Computed values

Ta3N5 (amorphous), reaction Ta-N + HF → Ta-F + H-N of one molecule with one Ta-N bond, one site selected for a low-lying product, d(Ta–N) = 1.91 Å, ∠Ta–N–Ta = 109° and 133° involving this bond, attacked Ta with 4 N neighbors, leaving N with 3 Ta
functional: r2SCAN+rVV10
remark: a learned potential made the glass; other bonds change too; the molecule splits at another bond first; the attacked bond doesn't fully break
zero-point energy correction to the reaction energy (relative to the free gas and the empty glass): 0.09 eV

Cl segregated at the Σ9 (221)[1-10] symmetric tilt grain boundary in bcc Mo, one segregated atom for every 0.89 nm² of boundary
functional: PBEsol
remark: only its sign in r2SCAN was checked against measurements
ΔW_sep per solute atom (Rice-Wang), as-cleaved solute site, negative for embrittlement: -3.68 eV

a-HfO2 slab with 6.7 surface OH per nm², reaction HfCl4 → HfCl3* + Cl* at a full inhibitor layer of 2,2,6,6-tetramethyl-3,5-heptanedione (enol) (bound by Hthd + OH* → C11H19O2* + H2O; 1.7 per nm²), less one molecule per cell,, 1.19 nm² supercell, gas pressure 10 Pa
functional: transition-state theory on ωB97M-V//r2SCAN+rVV10
remark: not checked against measurements; one patch of a glass that a learned potential made; the product can fall back, so it assumes a further step that takes 1 s; with estimated vibrations
log10 of net reaction events per site per second at 150 °C, disregarding competing reactions: 1.8
log10 of net reaction events per site per second at 250 °C, disregarding competing reactions: 1.6
log10 of net reaction events per site per second at 350 °C, disregarding competing reactions: 1.5

SiO2 on Si(001) (model 3), added F atom (bonded to 1 Si at 1.61 Å; 0.1 Å into the Si from the interface) at a Si dangling bond (backed by three Si, a centre of the Pb family) with added F (charge 0; 0.5 Å into the Si from the interface) in a stack
functional: r2SCAN ΔSCF on HSE06 geometries
remark: atoms' shifts narrowly missed their lab check; one small model of the interface
depth of the F 1s core level below the Si valence band maximum, calibrated using one measured XPS peak: 685.24 eV

amorphous SiO2 with a surface F density of 4.1 nm⁻², reaction Mo(CO)6 → Mo(CO)5* + CO, 1.45 nm² supercell, gas pressure 10 Pa
functional: transition-state theory on optB88-vdW//r2SCAN+rVV10
remark: r2SCAN+rVV10 missed its lab check on sticking probabilities; one patch of a glass that a learned potential made; the saddle may be that of another motion; the slab has a lower form
activation energy of the reaction from the adsorbed state, from the local Arrhenius slope at 250 °C: 1.57 eV
lg(k/s⁻¹) for the reaction starting from the adsorbed state, 250 °C: -0.7
lg(k_rev/s⁻¹), T = 250 °C: 11.0
log10 of the reaction probability at 250 °C: -10.9

Ir [Fm-3m], Cl trapped at a vacancy, Cl next to 9 Ir
functional: r2SCAN
partial charge on chlorine from Bader analysis: -0.28 e
V_Bader(Cl): 12.7 Å3

Ru (0001), bare, reaction [C6H5N]H* + Hf(NMe2)4 → [C6H5N]Hf(NMe2)3* + HNMe2 (Hf(NMe2)4 = tetrakis(dimethylamido)hafnium) at a full inhibitor layer of aniline (bound by aniline → C6H6N* + ½ H2; 1.9 per nm²), 1.57 nm² supercell
functional: optB88-vdW//r2SCAN+rVV10
remark: not checked against measurements
ΔE‡ relative to the separated reactants: -0.54 eV
reaction barrier from the adsorbed state: 0.66 eV
ΔE_rxn (separated reactants → adsorbed products): -1.62 eV
reaction energy from the separated reactants to the separated products: -0.87 eV

amorphous In-Ga-Zn oxide (In:Ga:Zn = 3:1:1), O atom (bonded to 3 In and 1 Zn; 1.70 Å from the defect) at an O vacancy (charge +2; the missing O was bonded to 2 In and 2 Zn; nearest metals In at 2.2 Å, In at 2.3 Å, Zn at 2.4 Å, Zn at 2.8 Å and Zn at 3.0 Å)
functional: LAK on r2SCAN geometries
remark: such values missed their lab check; a learned potential made the glass
¹⁷O quadrupole coupling constant (C_Q): 2.48 MHz

Ge(100)-(2×1) with H-Ge-Ge-H surface dimers (one H per dimer atom), reaction Ge-H* + SiH2Cl2 → Ge-Cl* + SiH3Cl, 1.28 nm² supercell
functional: rev-vdW-DF2//r2SCAN+rVV10
remark: not checked against measurements
ΔE_rxn (separated reactants → adsorbed products): -0.16 eV
reaction energy from the separated reactants to the separated products: 0.09 eV
energy required to desorb the gaseous product: 0.26 eV

Ni2Si (110) surface [No. 62], outer planes as cut: Si/Si/Ni/Ni at depths of 0.0/0.2/0.4/0.7 Å, axes: 5.0 × 3.7 × 7.0 Å
functional: rev-vdW-DF2
remark: not checked against measurements
WF: 5.0 eV
measured: Ni2Si (Pnma): work function 4.94 eV

Bi-doped SiGe (F-43m, 8.7×10²⁰ cm⁻³, 3.7% of Ge sites substituted), non-SOC calculation, ordered alloy host at its undoped r2SCAN lattice constants, periodic neutral impurity array
functional: TASK on r2SCAN geometries
remark: not checked against measurements
E_V(doped) − E_V(undoped) with the host cores aligned: -0.028 eV
spectral weight retained by the valence band edge: 99 %
projection of the VBM state onto Bi: 3.4 %
shift of the conduction band minimum on doping, referenced to the host atomic cores: -0.122 eV
remaining spectral weight at the bottom of the conduction band: 91 %
Bi contribution to the conduction band minimum: 6.3 %

Si0.5Ge0.5(100) with OH on each dimer's Si and H on its Ge, on alternate sides of the row, with adsorbed H2O2, associative (non-dissociative) adsorption at 0.82 nm⁻²
functional: HSE06-D3//r2SCAN+rVV10
remark: not checked against measurements; one random arrangement of the alloy; at best metastable, as a reacted form is lower in r2SCAN+rVV10
binding energy to the surface (negative if bound): -0.66 eV